Simulation summary

crystal	symmetry	functional	result
orthorhombic HfRhSi₂	Cmcm	r2SCAN meta-GGA	Hf 5d partial density of states at the Fermi level per eV per Hf atom 0.81; Rh 4d partial density of states at the Fermi level per eV per Rh atom 0.41; Si 3p partial density of states at the Fermi level per eV per Si atom 0.22
rhombohedral CaY₃Cu₄	R3̄m	r2SCAN meta-GGA	Ca 3d partial density of states at the Fermi level per eV per Ca atom 0.44; Y 4d partial density of states at the Fermi level per eV per Y atom 0.81; Cu 3d partial density of states at the Fermi level per eV per Cu atom 0.093
Cu3Au-type PtCu₃	-	r2SCAN meta-GGA	Pt 5d partial density of states at the Fermi level per eV per Pt atom 0.28; Cu 3d partial density of states at the Fermi level per eV per Cu atom 0.19
La2Ir3AgSn4	P-4m2	r2SCAN meta-GGA	La 5d partial density of states at the Fermi level per eV per La atom 0.68; La 4f partial density of states at the Fermi level per eV per La atom 0.074; Ir 5d partial density of states at the Fermi level per eV per Ir atom 0.56; Ag 4d partial density of states at the Fermi level per eV per Ag atom 0.077; Sn 5s partial density of states at the Fermi level per eV per Sn atom 0.024; Sn 5p partial density of states at the Fermi level per eV per Sn atom 0.38
monoclinic Ba₂Ru₂P₂N	C2/m	r2SCAN meta-GGA	Ba 5d partial density of states at the Fermi level per eV per Ba atom 0.25; Ru 4d partial density of states at the Fermi level per eV per Ru atom 0.72; P 3p partial density of states at the Fermi level per eV per P atom 0.23; N 2p partial density of states at the Fermi level per eV per N atom 0.25
Y2NbC2	C2/c	r2SCAN meta-GGA	Y 4d partial density of states at the Fermi level per eV per Y atom 0.57; Nb 4d partial density of states at the Fermi level per eV per Nb atom 0.52; C 2p partial density of states at the Fermi level per eV per C atom 0.093
orthorhombic EuYbInS₄	Pnma	r²SCAN+rVV10	S 3p partial density of states at the Fermi level per eV per S atom 0.087
orthorhombic Zr₆RuRh₅	Cmmm	r2SCAN meta-GGA	Zr 4d partial density of states at the Fermi level per eV per Zr atom 0.79; Ru 4d partial density of states at the Fermi level per eV per Ru atom 0.52; Rh 4d partial density of states at the Fermi level per eV per Rh atom 0.68
DyMg3	Fm-3m	r2SCAN meta-GGA	Dy 5d partial density of states at the Fermi level per eV per Dy atom 1.07
tetragonal Y₂Ni₃PdGa₄	P4̄m2	r2SCAN meta-GGA	Y 4d partial density of states at the Fermi level per eV per Y atom 0.76; Ni 3d partial density of states at the Fermi level per eV per Ni atom 0.54; Pd 4d partial density of states at the Fermi level per eV per Pd atom 0.22; Ga 4s partial density of states at the Fermi level per eV per Ga atom 0.034; Ga 4p partial density of states at the Fermi level per eV per Ga atom 0.49
tetragonal Sc₂HfAlN	P4/mmm	r2SCAN meta-GGA	Sc 3d partial density of states at the Fermi level per eV per Sc atom 0.69; Hf 5d partial density of states at the Fermi level per eV per Hf atom 0.81; Al 3p partial density of states at the Fermi level per eV per Al atom 0.034; N 2p partial density of states at the Fermi level per eV per N atom 0.049
orthorhombic SrSb₂	Pnma	r²SCAN+rVV10	Sr 4d partial density of states at the Fermi level per eV per Sr atom 0.11; Sb 5s partial density of states at the Fermi level per eV per Sb atom 0.011; Sb 5p partial density of states at the Fermi level per eV per Sb atom 0.12
cubic Ag₄InBi	F4̄3m	r2SCAN meta-GGA	Ag 4d partial density of states at the Fermi level per eV per Ag atom 0.034; In 5s partial density of states at the Fermi level per eV per In atom 0.12; In 5p partial density of states at the Fermi level per eV per In atom 0.28; Bi 6s partial density of states at the Fermi level per eV per Bi atom 0.044; Bi 6p partial density of states at the Fermi level per eV per Bi atom 0.49
monoclinic Mo₂FeNi₆	C2/m	r2SCAN meta-GGA	Mo 4d partial density of states at the Fermi level per eV per Mo atom 1.34; Fe 3d partial density of states at the Fermi level per eV per Fe atom 0.66; Ni 3d partial density of states at the Fermi level per eV per Ni atom 0.90
tetragonal Ni₁₄SnSb	P4/mmm	r2SCAN meta-GGA	Ni 3d partial density of states at the Fermi level per eV per Ni atom 0.97; Sn 5s partial density of states at the Fermi level per eV per Sn atom 0.086; Sn 5p partial density of states at the Fermi level per eV per Sn atom 0.22; Sb 5s partial density of states at the Fermi level per eV per Sb atom 0.081; Sb 5p partial density of states at the Fermi level per eV per Sb atom 0.22
tetragonal Ta₄CoSi	I422	r2SCAN meta-GGA	Ta 5d partial density of states at the Fermi level per eV per Ta atom 0.74; Co 3d partial density of states at the Fermi level per eV per Co atom 0.76; Si 3p partial density of states at the Fermi level per eV per Si atom 0.13
monoclinic La₃Zn₂Ge₄	C2/m	r2SCAN meta-GGA	La 5d partial density of states at the Fermi level per eV per La atom 0.71; La 4f partial density of states at the Fermi level per eV per La atom 0.077; Zn 3d partial density of states at the Fermi level per eV per Zn atom 0.009; Ge 4s partial density of states at the Fermi level per eV per Ge atom 0.025; Ge 4p partial density of states at the Fermi level per eV per Ge atom 0.11
tetragonal TiMnPd₁₄	P4/mmm	r2SCAN meta-GGA	Ti 3d partial density of states at the Fermi level per eV per Ti atom 0.35; Mn 3d partial density of states at the Fermi level per eV per Mn atom 0.13; Pd 4d partial density of states at the Fermi level per eV per Pd atom 0.87
tetragonal Hf₂Pd₉Ga	P4/mmm	r2SCAN meta-GGA	Hf 5d partial density of states at the Fermi level per eV per Hf atom 0.27; Pd 4d partial density of states at the Fermi level per eV per Pd atom 0.12; Ga 4s partial density of states at the Fermi level per eV per Ga atom 0.059; Ga 4p partial density of states at the Fermi level per eV per Ga atom 0.14
tetragonal Ca₂AgGa₄Al₃	P4̄m2	r2SCAN meta-GGA	Ca 3d partial density of states at the Fermi level per eV per Ca atom 0.21; Ag 4d partial density of states at the Fermi level per eV per Ag atom 0.062; Ga 4s partial density of states at the Fermi level per eV per Ga atom 0.043; Ga 4p partial density of states at the Fermi level per eV per Ga atom 0.25; Al 3p partial density of states at the Fermi level per eV per Al atom 0.14
orthorhombic YZr	Pmmn	r2SCAN meta-GGA	Y 4d partial density of states at the Fermi level per eV per Y atom 1.15; Zr 4d partial density of states at the Fermi level per eV per Zr atom 0.78
monoclinic AgBiGeTe₃	P2₁/m	r²SCAN+rVV10	Ag 4d partial density of states at the Fermi level per eV per Ag atom 0.009; Bi 6s partial density of states at the Fermi level per eV per Bi atom 0.002; Bi 6p partial density of states at the Fermi level per eV per Bi atom 0.045; Ge 4s partial density of states at the Fermi level per eV per Ge atom 0.035; Ge 4p partial density of states at the Fermi level per eV per Ge atom 0.022; Te 5s partial density of states at the Fermi level per eV per Te atom 0.002
tetragonal MnPt₉Ga₂	P4/mmm	r2SCAN meta-GGA	Mn 3d partial density of states at the Fermi level per eV per Mn atom 0.33; Pt 5d partial density of states at the Fermi level per eV per Pt atom 0.86; Ga 4s partial density of states at the Fermi level per eV per Ga atom 0.13; Ga 4p partial density of states at the Fermi level per eV per Ga atom 0.11
cubic MgHfNiCu	F4̄3m	r2SCAN meta-GGA	Hf 5d partial density of states at the Fermi level per eV per Hf atom 1.19; Ni 3d partial density of states at the Fermi level per eV per Ni atom 0.55; Cu 3d partial density of states at the Fermi level per eV per Cu atom 0.16
PaRuB4	Cmmm	r2SCAN meta-GGA	Pa 6d partial density of states at the Fermi level per eV per Pa atom 0.28; Pa 5f partial density of states at the Fermi level per eV per Pa atom 1.08; Ru 4d partial density of states at the Fermi level per eV per Ru atom 0.56; B 2p partial density of states at the Fermi level per eV per B atom 0.11
monoclinic Cu₂InSe₃	Cc	r2SCAN meta-GGA	Cu 3d partial density of states at the Fermi level per eV per Cu atom 0.56; In 5s partial density of states at the Fermi level per eV per In atom 0.013; In 5p partial density of states at the Fermi level per eV per In atom 0.050; Se 4p partial density of states at the Fermi level per eV per Se atom 0.51
trigonal TiSnNbO₆	P3̄1c	r²SCAN+U	Ti 3d partial density of states at the Fermi level per eV per Ti atom 0.56; Sn 5s partial density of states at the Fermi level per eV per Sn atom 0.33; Sn 5p partial density of states at the Fermi level per eV per Sn atom 0.044; Nb 4d partial density of states at the Fermi level per eV per Nb atom 0.48; O 2p partial density of states at the Fermi level per eV per O atom 0.052
half-Heusler NbCoSb	-	r2SCAN meta-GGA	Nb 4d partial density of states at the Fermi level per eV per Nb atom 2.36; Co 3d partial density of states at the Fermi level per eV per Co atom 0.80; Sb 5s partial density of states at the Fermi level per eV per Sb atom 0.046; Sb 5p partial density of states at the Fermi level per eV per Sb atom 0.12
tetragonal TiNb₂B₂	P4/mbm	r2SCAN meta-GGA	Ti 3d partial density of states at the Fermi level per eV per Ti atom 1.16; Nb 4d partial density of states at the Fermi level per eV per Nb atom 0.77; B 2p partial density of states at the Fermi level per eV per B atom 0.12
hexagonal La₁₂Fe₅C₁₅	P6̄2m	r2SCAN meta-GGA	La 5d partial density of states at the Fermi level per eV per La atom 0.26; La 4f partial density of states at the Fermi level per eV per La atom 0.042; Fe 3d partial density of states at the Fermi level per eV per Fe atom 0.26; C 2p partial density of states at the Fermi level per eV per C atom 0.086
monoclinic MnPtAu₆	C2/m	r2SCAN meta-GGA	Mn 3d partial density of states at the Fermi level per eV per Mn atom 0.27; Pt 5d partial density of states at the Fermi level per eV per Pt atom 0.39; Au 5d partial density of states at the Fermi level per eV per Au atom 0.096
Mg2Ni3Sn	P63/mmc	r2SCAN meta-GGA	Ni 3d partial density of states at the Fermi level per eV per Ni atom 0.51; Sn 5s partial density of states at the Fermi level per eV per Sn atom 0.053; Sn 5p partial density of states at the Fermi level per eV per Sn atom 0.44